amorphous 1:3:2 indium-gallium-zinc oxide, O atom (neighbours Ga at 1.86 Å (which has 4 O), Ga at 1.90 Å (4 O), Zn at 2.08 Å (5 O); 2.82 Å from the defect) at an O vacancy holding one H (charge +1; as H on metal; the missing O was bonded to 2 Ga and 1 Zn; nearest metals Ga at 1.8 Å, Zn at 2.0 Å, Ga at 2.8 Å, Zn at 3.3 Å and Ga at 3.5 Å)
functional: r2SCAN meta-GGA
remark: not checked against measurements; a learned potential made the glass; includes a lasting rearrangement of the glass; without the cell's charged background, about 0.2 eV higher per unit of positive charge; with the core hole its sign may differ
initial-state O 1s core-level shift (CLS) from the mean O binding energy in the defect-free film: 0.10 eV
initial-state ΔBE(O 1s) vs. the same atom without the defect: -0.53 eV

In-Zn-O in the amorphous phase (In:Zn at. ratio 1:2), O atom (neighbours Zn at 1.94 Å (which has 5 O), In at 2.08 Å (6 O), In at 2.08 Å (5 O); 3.18 Å from the defect) at an O vacancy holding one H (charge -1; as H on metal; the missing O was bonded to 3 Zn; nearest metals Zn at 1.7 Å, Zn at 1.7 Å, Zn at 2.8 Å, Zn at 3.1 Å and In at 3.1 Å)
functional: r2SCAN meta-GGA
remark: not checked against measurements; a learned potential made the glass; it may ionize in a larger cell; metals trap two of the electrons, and in HSE06 such forms are almost never as stable as charge +1; includes a lasting rearrangement of the glass; without the cell's charged background, about 0.2 eV higher per unit of positive charge; with the core hole its sign may differ
initial-state O 1s core-level shift (CLS) from the mean O binding energy in the defect-free film: -0.62 eV
initial-state ΔBE(O 1s) vs. the same atom without the defect: -0.96 eV

amorphous 2:1:1 indium-gallium-zinc oxide, O atom (bonded to 2 In and 2 Zn; 2.74 Å from the defect) at an O vacancy with one H 2.9 Å away (charge -1; as H on metal; the missing O was bonded to 2 In, 1 Ga and 1 Zn; the metals nearest to the vacant site are Ga at 1.6 Å, In at 1.9 Å, Zn at 2.3 Å, In at 2.3 Å and Zn at 3.0 Å)
functional: r2SCAN meta-GGA
remark: not checked against measurements; a learned potential made the glass; it may ionize in a larger cell; metals trap two of the electrons, and in HSE06 such forms are almost never as stable as charge +1; without the cell's charged background, about 0.2 eV higher per unit of positive charge; with the core hole its sign may differ
initial-state O 1s core-level shift (CLS) from the mean O binding energy in the defect-free film: -0.48 eV
initial-state ΔBE(O 1s) vs. the same atom without the defect: 0.17 eV

Ga-Zn-O in the amorphous phase (Ga:Zn at. ratio 5:1), O atom (bonded to 3 Ga; 2.07 Å from the defect) at an O vacancy (charge 0; the missing O was bonded to 3 Ga; nearest metals Ga at 1.5 Å, Ga at 1.6 Å, Ga at 2.3 Å, Ga at 3.4 Å and Ga at 3.4 Å)
functional: r2SCAN meta-GGA
remark: not checked against measurements; a learned potential made the glass; with the core hole its sign may differ
initial-state O 1s core-level shift (CLS) from the mean O binding energy in the defect-free film: 0.19 eV
initial-state ΔBE(O 1s) vs. the same atom without the defect: 0.41 eV

amorphous Ga2O3 (a-Ga2O3), O atom (bonded to 3 Ga; 2.65 Å from the defect) at an O vacancy holding one H (charge +1; as H on metal; the missing O was bonded to 3 Ga; nearest metals Ga at 1.9 Å, Ga at 2.0 Å, Ga at 2.4 Å, Ga at 2.8 Å and Ga at 3.6 Å)
functional: r2SCAN meta-GGA
remark: not checked against measurements; a learned potential made the glass; without the cell's charged background, about 0.2 eV higher per unit of positive charge; with the core hole its sign may differ
initial-state O 1s core-level shift (CLS) from the mean O binding energy in the defect-free film: 0.31 eV
initial-state ΔBE(O 1s) vs. the same atom without the defect: 0.32 eV

InGaZnO4 (amorphous, low density, 5.53 g/cm³), O atom (bonded to 1 In, 1 Ga and 2 Zn; 2.74 Å from the defect) at two interstitial H from a split H2 (charge 0; as one H on metal and a hydroxyl; the metals nearest to either H are Zn at 1.6 Å, Ga at 2.4 Å, Zn at 2.5 Å, Ga at 2.6 Å and Zn at 2.7 Å)
functional: r2SCAN meta-GGA
remark: not checked against measurements; a learned potential made the glass; with the core hole its sign may differ
initial-state O 1s core-level shift (CLS) from the mean O binding energy in the defect-free film: 0.11 eV
initial-state ΔBE(O 1s) vs. the same atom without the defect: 0.06 eV

amorphous 4:1:1 indium-gallium-zinc oxide, O atom (bonded to 3 In and 1 Zn; 2.62 Å from the defect) at an O vacancy (charge +2; the missing O was bonded to 3 In; nearest metals In at 2.3 Å, In at 2.5 Å, In at 2.8 Å, In at 3.0 Å and In at 3.1 Å)
functional: r2SCAN meta-GGA
remark: not checked against measurements; a learned potential made the glass; without the cell's charged background, about 0.2 eV higher per unit of positive charge; with the core hole its sign may differ
initial-state O 1s core-level shift (CLS) from the mean O binding energy in the defect-free film: 0.64 eV
initial-state ΔBE(O 1s) vs. the same atom without the defect: 0.42 eV

amorphous In-Ga-Zn oxide (In:Ga:Zn = 1:1:2), O atom (bonded to 1 In, 1 Ga and 2 Zn; 3.09 Å from the defect) at interstitial H (charge +1; as a hydroxyl; nearest metals Ga at 2.4 Å, Zn at 2.5 Å, Ga at 2.7 Å, Zn at 2.8 Å and In at 2.9 Å)
functional: r2SCAN meta-GGA
remark: not checked against measurements; a learned potential made the glass; without the cell's charged background, about 0.2 eV higher per unit of positive charge; with the core hole its sign may differ
initial-state O 1s core-level shift (CLS) from the mean O binding energy in the defect-free film: 0.75 eV
initial-state ΔBE(O 1s) vs. the same atom without the defect: 0.27 eV

amorphous Ga-Zn oxide (Ga:Zn = 1:1), O atom (bonded to 2 Ga and 1 Zn; 2.72 Å from the defect) at an O vacancy holding one H (charge -1; as H on metal; the missing O was bonded to 2 Ga and 2 Zn; nearest metals Ga at 1.1 Å, Ga at 1.7 Å, Zn at 2.3 Å, Zn at 2.4 Å and Zn at 3.5 Å)
functional: r2SCAN meta-GGA
remark: not checked against measurements; a learned potential made the glass; metals trap two of the electrons; without the cell's charged background, about 0.2 eV higher per unit of positive charge; with the core hole its sign may differ
initial-state O 1s core-level shift (CLS) from the mean O binding energy in the defect-free film: -0.24 eV
initial-state ΔBE(O 1s) vs. the same atom without the defect: -0.39 eV

amorphous In-Ga oxide (In:Ga = 2:1), O atom (neighbours Ga at 1.90 Å (which has 5 O), In at 2.10 Å (4 O), In at 2.25 Å (6 O); 2.46 Å from the defect) at an O vacancy with one H 4.1 Å away (charge -1; as H on metal; the missing O was bonded to 1 In and 2 Ga; the metals nearest to the vacant site are In at 1.6 Å, In at 1.6 Å, In at 2.9 Å, In at 3.2 Å and Ga at 3.5 Å)
functional: r2SCAN meta-GGA
remark: not checked against measurements; a learned potential made the glass; metals trap two of the electrons, and in HSE06 such forms are almost never as stable as charge +1; without the cell's charged background, about 0.2 eV higher per unit of positive charge; with the core hole its sign may differ
initial-state O 1s core-level shift (CLS) from the mean O binding energy in the defect-free film: -0.92 eV
initial-state ΔBE(O 1s) vs. the same atom without the defect: -1.04 eV

amorphous In-Ga oxide (In:Ga = 1:5), O atom (neighbours Ga at 1.81 Å (which has 4 O), Ga at 1.89 Å (5 O), Ga at 2.00 Å (4 O); 2.4 Å from the defect) at an O vacancy with one H 4.1 Å away (charge +1; as H on metal; the missing O was bonded to 3 Ga; the metals nearest to the vacant site are Ga at 2.2 Å, Ga at 2.6 Å, Ga at 2.9 Å, Ga at 3.1 Å and Ga at 3.1 Å)
functional: r2SCAN meta-GGA
remark: not checked against measurements; a learned potential made the glass; without the cell's charged background, about 0.2 eV higher per unit of positive charge; with the core hole its sign may differ
initial-state O 1s core-level shift (CLS) from the mean O binding energy in the defect-free film: -0.19 eV
initial-state ΔBE(O 1s) vs. the same atom without the defect: -0.91 eV

Ga-Zn-O in the amorphous phase (Ga:Zn at. ratio 1:2), O atom (bonded to 4 Zn; 2.97 Å from the defect) at interstitial H (charge -1; as H on metal; nearest metals Zn at 1.7 Å, Zn at 1.8 Å, Zn at 1.9 Å, Zn at 2.6 Å and Zn at 3.3 Å)
functional: r2SCAN meta-GGA
remark: not checked against measurements; a learned potential made the glass; usually not the lowest form at this charge; without the cell's charged background, about 0.2 eV higher per unit of positive charge; with the core hole its sign may differ
initial-state O 1s core-level shift (CLS) from the mean O binding energy in the defect-free film: -0.13 eV
initial-state ΔBE(O 1s) vs. the same atom without the defect: 0.23 eV

Ga-Zn-O in the amorphous phase (Ga:Zn at. ratio 1:5), O atom (bonded to 4 Zn; 3.39 Å from the defect) at interstitial H (charge -1; as H on metal; nearest metals Zn at 1.7 Å, Zn at 1.7 Å, Zn at 2.2 Å, Zn at 2.8 Å and Zn at 3.4 Å)
functional: r2SCAN meta-GGA
remark: not checked against measurements; a learned potential made the glass; usually not the lowest form at this charge; without the cell's charged background, about 0.2 eV higher per unit of positive charge; with the core hole its sign may differ
initial-state O 1s core-level shift (CLS) from the mean O binding energy in the defect-free film: -0.53 eV
initial-state ΔBE(O 1s) vs. the same atom without the defect: -0.08 eV

amorphous In-Zn oxide (In:Zn = 2:1), O atom (of a hydroxyl; neighbours Zn at 1.98 Å (which has 4 O), In at 2.23 Å (6 O), In at 2.27 Å (6 O); H at 0.969 Å; 0.97 Å from the defect) at an O vacancy holding two H (charge +2; as one H on metal and a hydroxyl; the missing O was bonded to 3 In and 1 Zn; nearest metals In at 2.1 Å, In at 2.1 Å, In at 2.6 Å, Zn at 2.9 Å and In at 3.2 Å)
functional: r2SCAN meta-GGA
remark: not checked against measurements; a learned potential made the glass; without the cell's charged background, about 0.2 eV higher per unit of positive charge; with the core hole its sign may differ
initial-state O 1s core-level shift (CLS) from the mean O binding energy in the defect-free film: 1.18 eV
initial-state ΔBE(O 1s) vs. the same atom without the defect: 1.88 eV

amorphous In-Zn oxide (In:Zn = 1:5), O atom (bonded to 4 Zn; 2.54 Å from the defect) at an O vacancy (charge +2; the missing O was bonded to 2 In and 2 Zn; nearest metals Zn at 2.0 Å, In at 2.4 Å, Zn at 2.6 Å, In at 2.9 Å and Zn at 3.3 Å)
functional: r2SCAN meta-GGA
remark: not checked against measurements; a learned potential made the glass; without the cell's charged background, about 0.2 eV higher per unit of positive charge; with the core hole its sign may differ
initial-state O 1s core-level shift (CLS) from the mean O binding energy in the defect-free film: 0.24 eV
initial-state ΔBE(O 1s) vs. the same atom without the defect: 0.57 eV

amorphous 2:3:1 indium-gallium-zinc oxide, O atom (bonded to 2 In and 1 Ga; 2.67 Å from the defect) at an O vacancy holding one H (charge +1; as H on metal; the missing O was bonded to 2 Ga and 1 Zn; nearest metals Ga at 1.7 Å, Ga at 1.7 Å, Zn at 2.6 Å, Ga at 3.5 Å and Zn at 3.5 Å)
functional: r2SCAN meta-GGA
remark: not checked against measurements; a learned potential made the glass; includes a lasting rearrangement of the glass; without the cell's charged background, about 0.2 eV higher per unit of positive charge; with the core hole its sign may differ
initial-state O 1s core-level shift (CLS) from the mean O binding energy in the defect-free film: 0.15 eV
initial-state ΔBE(O 1s) vs. the same atom without the defect: 0.54 eV

In-Ga-O in the amorphous phase (In:Ga at. ratio 1:1), O atom (bonded to 2 In and 1 Ga; 3.38 Å from the defect) at an O vacancy with one H 2.5 Å away (charge -1; as H on metal; the missing O was bonded to 3 In; the metals nearest to the vacant site are In at 1.6 Å, In at 1.9 Å, In at 2.2 Å, Ga at 3.2 Å and In at 3.5 Å)
functional: r2SCAN meta-GGA
remark: not checked against measurements; a learned potential made the glass; metals trap two of the electrons, and in HSE06 such forms are almost never as stable as charge +1; without the cell's charged background, about 0.2 eV higher per unit of positive charge; with the core hole its sign may differ
initial-state O 1s core-level shift (CLS) from the mean O binding energy in the defect-free film: -0.47 eV
initial-state ΔBE(O 1s) vs. the same atom without the defect: -0.04 eV

In-Zn-O in the amorphous phase (In:Zn at. ratio 5:1), O atom (bonded to 4 In; 2.99 Å from the defect) at interstitial H (charge -1; as H on metal; nearest metals In at 1.9 Å, In at 2.0 Å, In at 2.9 Å, Zn at 3.1 Å and Zn at 3.4 Å)
functional: r2SCAN meta-GGA
remark: not checked against measurements; a learned potential made the glass; usually not the lowest form at this charge; without the cell's charged background, about 0.2 eV higher per unit of positive charge; with the core hole its sign may differ
initial-state O 1s core-level shift (CLS) from the mean O binding energy in the defect-free film: 0.24 eV
initial-state ΔBE(O 1s) vs. the same atom without the defect: 0.17 eV

Ga-Zn-O in the amorphous phase (Ga:Zn at. ratio 2:1), O atom (bonded to 2 Ga and 1 Zn; 2.85 Å from the defect) at interstitial H (charge -1; as a hydroxyl; nearest metals Ga at 2.5 Å, Zn at 2.5 Å, Zn at 2.5 Å, Ga at 3.0 Å and Ga at 3.0 Å)
functional: r2SCAN meta-GGA
remark: not checked against measurements; a learned potential made the glass; metals trap two of the electrons; includes a lasting rearrangement of the glass; without the cell's charged background, about 0.2 eV higher per unit of positive charge; with the core hole its sign may differ
initial-state O 1s core-level shift (CLS) from the mean O binding energy in the defect-free film: -0.43 eV
initial-state ΔBE(O 1s) vs. the same atom without the defect: -0.07 eV

amorphous In2O3, O atom (of a hydroxyl; neighbours In at 2.19 Å (which has 5 O), In at 2.31 Å (6 O), In at 2.47 Å (5 O); H at 0.974 Å; 0.97 Å from the defect) at interstitial H (charge +1; as a hydroxyl; nearest metals In at 2.6 Å, In at 2.7 Å, In at 3.1 Å, In at 3.3 Å and In at 3.4 Å)
functional: r2SCAN meta-GGA
remark: not checked against measurements; a learned potential made the glass; includes a lasting rearrangement of the glass; without the cell's charged background, about 0.2 eV higher per unit of positive charge; with the core hole its sign may differ
initial-state O 1s core-level shift (CLS) from the mean O binding energy in the defect-free film: 0.36 eV
initial-state ΔBE(O 1s) vs. the same atom without the defect: 0.79 eV

amorphous 1:4:1 indium-gallium-zinc oxide, O atom (bonded to 2 Ga and 1 Zn; 2.89 Å from the defect) at an O vacancy (charge 0; the missing O was bonded to 3 Ga; nearest metals Ga at 1.5 Å, Ga at 1.7 Å, Ga at 2.5 Å, Ga at 3.3 Å and Ga at 3.5 Å)
functional: r2SCAN meta-GGA
remark: not checked against measurements; a learned potential made the glass; with the core hole its sign may differ
initial-state O 1s core-level shift (CLS) from the mean O binding energy in the defect-free film: -0.17 eV
initial-state ΔBE(O 1s) vs. the same atom without the defect: 0.14 eV

amorphous In-Ga-Zn oxide (In:Ga:Zn = 3:1:2), O atom (bonded to 2 In and 1 Ga; to 1 In, 1 Ga and 1 Zn without the defect; 3.27 Å from the defect) at interstitial H (charge -1; as a hydroxyl; nearest metals Ga at 2.3 Å, In at 2.6 Å, In at 2.8 Å, In at 2.8 Å and Ga at 3.0 Å)
functional: r2SCAN meta-GGA
remark: not checked against measurements; a learned potential made the glass; it may ionize in a larger cell; metals trap two of the electrons, and in HSE06 such forms are almost never as stable as charge +1; without the cell's charged background, about 0.2 eV higher per unit of positive charge; with the core hole its sign may differ
initial-state O 1s core-level shift (CLS) from the mean O binding energy in the defect-free film: -0.47 eV
initial-state ΔBE(O 1s) vs. the same atom without the defect: -0.37 eV

amorphous In-Ga-Zn oxide (In:Ga:Zn = 1:2:1), O atom (bonded to 3 In; 2.99 Å from the defect) at interstitial H (charge +1; as a hydroxyl; nearest metals Ga at 2.4 Å, Ga at 2.5 Å, Zn at 2.9 Å, In at 3.1 Å and Ga at 3.2 Å)
functional: r2SCAN meta-GGA
remark: not checked against measurements; a learned potential made the glass; without the cell's charged background, about 0.2 eV higher per unit of positive charge; with the core hole its sign may differ
initial-state O 1s core-level shift (CLS) from the mean O binding energy in the defect-free film: -0.53 eV
initial-state ΔBE(O 1s) vs. the same atom without the defect: 0.05 eV

amorphous In-Ga-Zn oxide (In:Ga:Zn = 2:1:2), O atom (neighbours Ga at 1.88 Å (which has 4 O), In at 2.06 Å (4 O), In at 2.23 Å (6 O); 1.68 Å from the defect) at an O vacancy (charge +2; the missing O was bonded to 1 In, 1 Ga and 1 Zn; nearest metals Ga at 1.9 Å, Zn at 2.0 Å, In at 2.6 Å, Ga at 3.3 Å and Ga at 3.3 Å)
functional: r2SCAN meta-GGA
remark: not checked against measurements; a learned potential made the glass; includes a lasting rearrangement of the glass; without the cell's charged background, about 0.2 eV higher per unit of positive charge; with the core hole its sign may differ
initial-state O 1s core-level shift (CLS) from the mean O binding energy in the defect-free film: 0.20 eV
initial-state ΔBE(O 1s) vs. the same atom without the defect: 0.84 eV

amorphous 3:1:1 indium-gallium-zinc oxide, O atom (bonded to 4 In; 3.15 Å from the defect) at an O vacancy holding one H (charge -1; as H on metal; the missing O was bonded to 3 In and 1 Zn; nearest metals In at 2.0 Å, Zn at 2.2 Å, In at 2.3 Å, In at 2.3 Å and Ga at 3.0 Å)
functional: r2SCAN meta-GGA
remark: not checked against measurements; a learned potential made the glass; it may ionize in a larger cell; metals trap two of the electrons, and in HSE06 such forms are almost never as stable as charge +1; includes a lasting rearrangement of the glass; without the cell's charged background, about 0.2 eV higher per unit of positive charge; with the core hole its sign may differ
initial-state O 1s core-level shift (CLS) from the mean O binding energy in the defect-free film: 0.27 eV
initial-state ΔBE(O 1s) vs. the same atom without the defect: -0.02 eV

amorphous 1:1:4 indium-gallium-zinc oxide, O atom (bonded to 1 In and 3 Zn; to 1 In and 2 Zn without the defect; 2.68 Å from the defect) at interstitial H (charge -1; as H on metal; nearest metals Zn at 1.9 Å, In at 1.9 Å, Zn at 2.2 Å, Zn at 2.5 Å and Zn at 3.2 Å)
functional: r2SCAN meta-GGA
remark: not checked against measurements; a learned potential made the glass; usually not the lowest form at this charge; includes a lasting rearrangement of the glass; without the cell's charged background, about 0.2 eV higher per unit of positive charge; with the core hole its sign may differ
initial-state O 1s core-level shift (CLS) from the mean O binding energy in the defect-free film: -0.14 eV
initial-state ΔBE(O 1s) vs. the same atom without the defect: -0.09 eV

amorphous 10:1:1 indium-gallium-zinc oxide, O atom (bonded to 2 In and 1 Ga; 3.32 Å from the defect) at an O vacancy (charge +2; the missing O was bonded to 2 In and 1 Zn; nearest metals Zn at 1.9 Å, In at 2.2 Å, In at 2.3 Å, In at 3.2 Å and In at 3.5 Å)
functional: r2SCAN meta-GGA
remark: not checked against measurements; a learned potential made the glass; without the cell's charged background, about 0.2 eV higher per unit of positive charge; with the core hole its sign may differ
initial-state O 1s core-level shift (CLS) from the mean O binding energy in the defect-free film: 0.10 eV
initial-state ΔBE(O 1s) vs. the same atom without the defect: 0.16 eV

In-Ga-O in the amorphous phase (In:Ga at. ratio 1:2), O atom (bonded to 2 In and 1 Ga; 2.77 Å from the defect) at an O vacancy (charge 0; the missing O was bonded to 2 Ga; nearest metals Ga at 1.6 Å, Ga at 1.7 Å, Ga at 2.6 Å, In at 3.3 Å and In at 3.5 Å)
functional: r2SCAN meta-GGA
remark: not checked against measurements; a learned potential made the glass; with the core hole its sign may differ
initial-state O 1s core-level shift (CLS) from the mean O binding energy in the defect-free film: -0.40 eV
initial-state ΔBE(O 1s) vs. the same atom without the defect: -0.05 eV

amorphous In-Ga-Zn oxide (In:Ga:Zn = 5:1:6), O atom (bonded to 3 In and 1 Zn; 2.93 Å from the defect) at an O vacancy (charge +2; the missing O was bonded to 3 In; nearest metals In at 2.1 Å, In at 2.3 Å, In at 2.4 Å, In at 3.0 Å and In at 3.2 Å)
functional: r2SCAN meta-GGA
remark: not checked against measurements; a learned potential made the glass; without the cell's charged background, about 0.2 eV higher per unit of positive charge; with the core hole its sign may differ
initial-state O 1s core-level shift (CLS) from the mean O binding energy in the defect-free film: 0.77 eV
initial-state ΔBE(O 1s) vs. the same atom without the defect: 0.35 eV

In-Zn-O in the amorphous phase (In:Zn at. ratio 1:3), O atom (bonded to 1 In and 3 Zn; 3.19 Å from the defect) at an O vacancy holding one H (charge +1; as H on metal; the missing O was bonded to 4 Zn; nearest metals Zn at 1.9 Å, Zn at 2.0 Å, Zn at 2.0 Å, Zn at 3.0 Å and Zn at 3.5 Å)
functional: r2SCAN meta-GGA
remark: not checked against measurements; a learned potential made the glass; without the cell's charged background, about 0.2 eV higher per unit of positive charge; with the core hole its sign may differ
initial-state O 1s core-level shift (CLS) from the mean O binding energy in the defect-free film: 0.08 eV
initial-state ΔBE(O 1s) vs. the same atom without the defect: 0.10 eV

amorphous 1:3:6 indium-gallium-zinc oxide, O atom (bonded to 1 In and 3 Zn; 3.77 Å from the defect) at interstitial H (charge +1; as a hydroxyl; nearest metals Zn at 2.3 Å, Zn at 2.4 Å, Zn at 2.5 Å, Ga at 2.8 Å and Zn at 2.8 Å)
functional: r2SCAN meta-GGA
remark: not checked against measurements; a learned potential made the glass; without the cell's charged background, about 0.2 eV higher per unit of positive charge; with the core hole its sign may differ
initial-state O 1s core-level shift (CLS) from the mean O binding energy in the defect-free film: 0.14 eV
initial-state ΔBE(O 1s) vs. the same atom without the defect: 0.15 eV

amorphous In-Zn oxide (In:Zn = 1:1), O atom (bonded to 4 In; to 3 In without the defect; 3.44 Å from the defect) at interstitial H (charge -1; as a hydroxyl; nearest metals Zn at 2.5 Å, In at 2.6 Å, In at 2.8 Å, Zn at 2.8 Å and In at 3.5 Å)
functional: r2SCAN meta-GGA
remark: not checked against measurements; a learned potential made the glass; it may ionize in a larger cell; metals trap two of the electrons, and in HSE06 such forms are almost never as stable as charge +1; includes a lasting rearrangement of the glass; without the cell's charged background, about 0.2 eV higher per unit of positive charge; with the core hole its sign may differ
initial-state O 1s core-level shift (CLS) from the mean O binding energy in the defect-free film: 0.19 eV
initial-state ΔBE(O 1s) vs. the same atom without the defect: -0.01 eV